Computed values

MoF6 on the (321) surface of molybdenum precovered with 10.8 fluorine atoms per nm², 1.11 nm² of surface per periodic cell; optB88-vdW//rev-vdW-DF2 (remark: the same calculation in rev-vdW-DF2 missed its lab check on clean surfaces; it may split as it lands); adsorption energy E_ads (negative = bound): -1.03 eV